Crystal	Symmetry	Theory	Result
La₄AsTe₇	P-4m2, No. 115	DFT (r2SCAN)	elongation of the equilibrium crystal habit 1; equilibrium morphology flatness 1.215; surface energy weighted by Wulff facet area fractions 0.40 J m-2; formation energy of a 5-nanometer particle -1.473 eV/atom; sphericity of the equilibrium crystal shape 0.87
Ga₂V₃O₈	Cmce, No. 64	DFT (r2SCAN)	elongation of the equilibrium crystal habit 1.18; equilibrium morphology flatness 1.18; Wulff area ratio A_{hkl}/A_total for the dominant form 29 %; surface energy weighted by Wulff facet area fractions 1.18 J m-2; formation energy of a 5-nanometer particle -2.308 eV/atom; sphericity of the equilibrium crystal shape 0.92
RbScO₂	R-3m, No. 166	DFT (r2SCAN)	elongation of the equilibrium crystal habit 1.12; equilibrium morphology flatness 1; Wulff area ratio A_{hkl}/A_total for the dominant form 85 %; surface energy weighted by Wulff facet area fractions 0.48 J m-2; formation energy of a 5-nanometer particle -2.870 eV/atom; sphericity of the equilibrium crystal shape 0.848
LuTc2	P63/mmc	r²SCAN+rVV10	elongation of the equilibrium crystal habit 1.02; equilibrium morphology flatness 1; Wulff area ratio A_{hkl}/A_total for the dominant form 33 %; surface energy weighted by Wulff facet area fractions 2.51 J m-2; formation energy of a 5-nanometer particle 0.057 eV/atom; sphericity of the equilibrium crystal shape 0.97
VP₄	C2/c, No. 15	DFT (r2SCAN)	elongation of the equilibrium crystal habit 1.08; equilibrium morphology flatness 1.083; Wulff area ratio A_{hkl}/A_total for the dominant form 35 %; surface energy weighted by Wulff facet area fractions 0.97 J m-2; formation energy of a 5-nanometer particle -0.312 eV/atom; sphericity of the equilibrium crystal shape 0.91
SnTe₃	P2₁/m, No. 11	r²SCAN+rVV10	elongation of the equilibrium crystal habit 1.22; equilibrium morphology flatness 1.065; Wulff area ratio A_{hkl}/A_total for the dominant form 21 %; surface energy weighted by Wulff facet area fractions 0.30 J m-2; formation energy of a 5-nanometer particle 0.003 eV/atom; sphericity of the equilibrium crystal shape 0.94
CuZn₂GaTe₄	I-42m, No. 121	r²SCAN+rVV10	elongation of the equilibrium crystal habit 1.03; equilibrium morphology flatness 1; Wulff area ratio A_{hkl}/A_total for the dominant form 60 %; surface energy weighted by Wulff facet area fractions 0.49 J m-2; formation energy of a 5-nanometer particle -0.313 eV/atom; sphericity of the equilibrium crystal shape 0.91
AgCu₃In₄Te₈	P1, No. 1	r²SCAN+rVV10	elongation of the equilibrium crystal habit 1.13; Wulff area ratio A_{hkl}/A_total for the dominant form 16 %; sphericity of the equilibrium crystal shape 0.924